crystal, space group, system, functional, remark, result
RbAlSe2, "C2/c, #15", -, TPSS, -, volume per atom 33.8 Å³ per atom
ScRh3Si7, "R-3c, #167", "Zn substituting for Si (Zn_Si) (9-fold site), site fraction 1/28", rev-vdW-DF2, doubtful: it includes the strain energy of another functional's geometry, substitution energy 0.15 eV
Co3Pt4Cu, "P4/mmm, #123", -, optB88-vdW, -, magnetic moment 0.86 Bohr magnetons per atom
VIr7, "Fm-3m, #225", "neutral Ir vacancy defect (Va_Ir) (next to 12 Ir), supercell of 32 atoms", DFT-LDA, -, DOS near EF (about ±0.4 eV) 0.827 states/eV per atom
Ta11Mo5, "Pm, #6", "neutral antisite Mo on the Ta sublattice (Mo_Ta) (site 2 of 8), supercell of 32 atoms", r2SCAN meta-GGA, doubtful: a label or description may not fit the structure that was computed, mean outward NN displacement Δr around the defect -0.014 angstrom
HfTi2N2, Immm, "(010) surface, 8.2 Å film", r2SCAN meta-GGA, -, surface energy per unit area 1.94 J m-2
HfTi5Nb2N8, "I4/mmm, #139", "Fe substituting for Ti (Fe_Ti) (site 1 of 2), with 10% iron", DFT (PBEsol), -, unit-cell parameter a 6.073 angstrom; lattice constant c 8.589 angstrom; mean distance between the dopant and its 6 nearest neighbours 2.176 angstrom; ΔV/V (per-atom volumes) -0.086 %
Ag3SiTe4(010) slab, "Pmn21, #31", 7.6 Å thin film, DFT-LDA, -, DOS near EF (about ±0.2 eV) 0.347 states/eV per atom